Computed values

adsorbate-free W(110) against non-crystalline Si₃N₄ with 4.3 NH₂ and 4.3 NH per square nanometre, initial uptake of Mo(CO)6 after the inhibitor pyrrole (100 Pa; a full layer wherever it stays), gas-phase precursor at a pressure of 10 Pa by transition-state theory on optB88-vdW//r2SCAN+rVV10 (no better than guessing on published processes) (remark: r2SCAN+rVV10 missed its lab check on sticking probabilities; first steps on ideal surfaces, not a film's selectivity; one patch of a glass that a learned potential made; the slab has a lower form; this approach missed its lab check on selectivity; uptake on Si3N4 is rough; uptake on W(110) is rough) → log10(R_W(110)/R_Si₃N₄) for uptake at 150 °C -7.3, log10(R_W(110)/R_Si₃N₄) for uptake at 250 °C -6.4, log10(R_W(110)/R_Si₃N₄) for uptake at 350 °C -6.0